Simulation summary

Task: estimate the PBEsol result for Hf$_{2}$Mn$_{3}$Ge (10$\bar{1}$0) in P6$_{3}$/mmc (d$_{slab}$ = 12.8 Å).
Answer: surface energy σ 2.75 J/m2